2H-germanium carbide was studied in DFT (LDA) (remark: doubtful: it includes the strain energy of another functional's geometry), where its formation energy equals 0.45 eV per atom.
C4H24Cl2N8NiO8S4 in P-1 was studied in r²SCAN+rVV10 (remark: doubtful: it includes the strain energy of another functional's geometry), where its formation energy equals -0.49 eV per atom.
K5CsAs2 in P3m1 was studied in RPA@r²SCAN, where its formation energy equals -0.43 eV per atom.
Bi4Se3Te3 in R3m was studied in r²SCAN+D3(BJ), where its formation energy equals -0.36 eV per atom.
Within r²SCAN+rVV10, Ni2Nb in Immm is found to have a formation energy of -0.22 eV per atom.
Within DFT-r2SCAN, Pt9Fe2Mn in P4/mmm (remark: not the ground state) is found to have a formation energy of -0.37 eV per atom.
CuNi2Mo in P4/mmm was studied in DFT-PBEsol, where its formation energy equals -0.02 eV per atom.
CaLaAl4 in F-43m was studied in r²SCAN+SOC, where its formation energy equals -0.44 eV per atom.
Cd2Pb3Se5 in R-3m was studied in DFT-r2SCAN, where its formation energy equals -0.66 eV per atom.
SrCu4P3 in P4/mmm was studied in DFT-HSE06 (remark: doubtful: it includes the strain energy of another functional's geometry), where its formation energy equals -0.45 eV per atom.
NiAu5As in P4/mmm was studied in DFT-r2SCAN, where its formation energy equals 0.18 eV per atom.
Ti4Se5S3 in Pm was studied in r²SCAN+D3(BJ), where its formation energy equals -1.41 eV per atom.